Co21Ga2B6 (space group Fm-3m), (111) surface; BEEF-vdW, on RPBE's structures; adsorption energy of O by BEEF-vdW: -0.53 eV
CaNiSi (space group P21/c), (100) surface; BEEF-vdW, on RPBE's structures; adsorption energy of O by BEEF-vdW: -2.11 eV; adsorption energy of C by BEEF-vdW: 2.20 eV; adsorption energy of C less that of O by BEEF-vdW: 4.31 eV
Fe₃Co₄Ge(110) slab (space group Im-3m), slab: large; BEEF-vdW, on RPBE's structures; adsorption energy of O by BEEF-vdW: -0.68 eV
ScMgB(0001) slab (space group P-3m1); BEEF-vdW, on RPBE's structures; adsorption energy of O by BEEF-vdW: -3.48 eV
B2 MnNi(110) slab (space group Pm-3m); BEEF-vdW, on RPBE's structures; adsorption energy of O by BEEF-vdW: -0.63 eV
Y3Ge4 (space group Cmcm), (010) surface; BEEF-vdW, on RPBE's structures; adsorption energy of O by BEEF-vdW: -1.62 eV
ordered TiGe₀.₅Si₁.₅(131) slab (space group C222₁); BEEF-vdW, on RPBE's structures; adsorption energy of O by BEEF-vdW: -1.82 eV
Fe2GaSi (space group P4/mmm), (102) surface; BEEF-vdW, on RPBE's structures; adsorption energy of O by BEEF-vdW: -0.75 eV; adsorption energy of C by BEEF-vdW: 2.25 eV; adsorption energy of C less that of O by BEEF-vdW: 3.01 eV
Ta4BeB3 (space group Pmm2), (001) surface; BEEF-vdW, on RPBE's structures; adsorption energy of O by BEEF-vdW: -1.29 eV
NdPt(010) slab (space group Cmcm); BEEF-vdW, on RPBE's structures; adsorption energy of O by BEEF-vdW: -1.47 eV
ScZr3N4 (space group Pm-3m), (100) surface; BEEF-vdW, on RPBE's structures; adsorption energy of O by BEEF-vdW: -1.20 eV
1T-RhTe₂(0001) slab (space group P-3m1); BEEF-vdW, on RPBE's structures; adsorption energy of O by BEEF-vdW: 1.78 eV; adsorption energy of OOH by BEEF-vdW: 3.89 eV; adsorption energy of O less that of OOH by BEEF-vdW: -2.11 eV